First-principles data

HfNbCN in R3m, (11-20) surface, 8.0 Å film by DFT-PBE -> mean nearest-neighbour distance 2.125 angstrom, film thickness (nucleus to nucleus) 6.392 angstrom, shortest interatomic distance 2.061 angstrom
β-ZnP2 in P21/c, (001) surface, 11.2 Å film by DFT-PBE -> mean nearest-neighbour distance 2.225 angstrom, film thickness (nucleus to nucleus) 9.926 angstrom, shortest interatomic distance 2.081 angstrom
α-MoSi2 in I4/mmm, (110) surface, 11.4 Å film by DFT-PBE -> mean nearest-neighbour distance 2.560 angstrom, film thickness (nucleus to nucleus) 9.096 angstrom, shortest interatomic distance 2.523 angstrom
TaNbC2 in P-6m2, No. 187, (11-20) surface, film thickness 7.6 Å by DFT-PBEsol -> mean nearest-neighbour distance 2.130 angstrom, film thickness (nucleus to nucleus) 5.937 angstrom, shortest interatomic distance 2.025 angstrom
OsRuB4 in Pmm2, No. 25, (110) surface, film thickness 7.3 Å by DFT-PBEsol -> mean nearest-neighbour distance 1.890 angstrom, film thickness (nucleus to nucleus) 5.615 angstrom, shortest interatomic distance 1.746 angstrom
lithium magnesium nitride (LiMgN) in Pnma, No. 62, (001) surface, film thickness 7.5 Å by DFT-PBEsol -> mean nearest-neighbour distance 1.977 angstrom, film thickness (nucleus to nucleus) 6.763 angstrom, shortest interatomic distance 1.828 angstrom
LiScS2 in R-3m, (11-20) surface, 7.4 Å film by DFT-PBE -> mean nearest-neighbour distance 2.457 angstrom, film thickness (nucleus to nucleus) 5.764 angstrom, shortest interatomic distance 2.430 angstrom
Cu2InAlO4 in P-3m1, No. 164, (11-20) surface, film thickness 7.7 Å by DFT-PBEsol -> mean nearest-neighbour distance 1.873 angstrom, film thickness (nucleus to nucleus) 6.631 angstrom, shortest interatomic distance 1.791 angstrom
GaAlAsSb in P3m1, No. 156, (11-20) surface, film thickness 6.2 Å by DFT (LDA) -> mean nearest-neighbour distance 2.468 angstrom, film thickness (nucleus to nucleus) 4.787 angstrom, shortest interatomic distance 2.401 angstrom
Li3Cd in Fm-3m, No. 225, (110) surface, film thickness 7.0 Å by DFT-PBEsol -> mean nearest-neighbour distance 2.755 angstrom, film thickness (nucleus to nucleus) 4.681 angstrom, shortest interatomic distance 2.697 angstrom
W2MoTaN4 in P3m1, (11-20) surface, 7.2 Å film by DFT-PBE -> mean nearest-neighbour distance 2.096 angstrom, film thickness (nucleus to nucleus) 5.749 angstrom, shortest interatomic distance 1.997 angstrom
Heusler TiRu2Al in Fm-3m, No. 225, (110) surface, film thickness 6.4 Å by DFT-PBEsol -> mean nearest-neighbour distance 2.535 angstrom, film thickness (nucleus to nucleus) 4.423 angstrom, shortest interatomic distance 2.518 angstrom
ZrGe in Pnma, (100) surface, 7.0 Å film by DFT-PBEsol -> mean nearest-neighbour distance 2.635 angstrom, film thickness (nucleus to nucleus) 5.284 angstrom, shortest interatomic distance 2.591 angstrom
HgInAlO4 in R3m, No. 160, (11-20) surface, film thickness 6.7 Å by DFT-PBE -> mean nearest-neighbour distance 1.934 angstrom, film thickness (nucleus to nucleus) 6.386 angstrom, shortest interatomic distance 1.770 angstrom
cadmium oxide (CdO), (001) film, ca. 12 Å thick, outermost cadmium exchanged for magnesium by DFT-PBEsol -> mean nearest-neighbour distance 2.195 angstrom, thickness t measured between outermost atomic centres 9.189 angstrom, nearest-neighbour distance from a substitution site to the rest of the slab 2.060 angstrom
PbWS4 in I41/a, No. 88, (001) surface, film thickness 7.8 Å by DFT-PBEsol -> mean nearest-neighbour distance 2.301 angstrom, film thickness (nucleus to nucleus) 6.380 angstrom, shortest interatomic distance 2.179 angstrom